| Crystal | System | Functional | Remark | Result |
|---|---|---|---|---|
| polar orthorhombic Pca21 phase of HfO2 in which strontium replaces 6.25% of the cations, filling consecutive cation planes normal to c one at a time, and 3.12% of the oxygen atoms are removed for charge balance | stress-free, Hf30Sr2O62 cell | PBEsol | not checked against measurements | average ion-clamped dielectric constant ε_∞ 5.02 |
| InGaZnO4 quenched into the amorphous state at 270 K ps⁻¹ | O atom (bonded to 1 Ga and 2 Zn; 3.01 Å from the defect) at an O vacancy (charge +2; the missing O was bonded to 1 Ga and 2 Zn; nearest metals Zn at 2.2 Å, Zn at 2.4 Å, Ga at 2.5 Å, Ga at 2.7 Å and Ga at 2.7 Å) | r2SCAN | such values missed their lab check; a learned potential made the glass; includes a lasting rearrangement of the glass | ¹⁷O quadrupolar coupling constant C_Q 5.45 MHz; electric-field-gradient (EFG) asymmetry η 0.28 |
| reaction Ru(acac)2(CO)2(g) + 3 O2(g) → Ru(s) + 12 CO(g) + 7 H2(g) | acac: acetylacetonate | r²SCAN+rVV10//rev-vdW-DF2 | this method missed its lab check, putting depositions too far uphill | electronic energy change of the reaction, ΔE 5.74 eV; reaction free energy ΔG(T = 200 °C, p_i = 1 bar for each gas) -6.64 eV; reaction free energy ΔG(T = 300 °C, p_i = 1 bar for each gas) -8.79 eV; reaction free energy ΔG(T = 400 °C, p_i = 1 bar for each gas) -10.94 eV |
| Si(110), with one H on each top Si atom | reaction Si-H* + AsH3 → Si-AsH2* + H2, 1.25 nm² cell | rev-vdW-DF2//r²SCAN+rVV10 | not checked against measurements | energy change of reaction from isolated reactants to adsorbed products -0.43 eV; overall energy change of reaction from isolated reactants to isolated products -0.38 eV; desorption energy of the gaseous by-product 0.05 eV |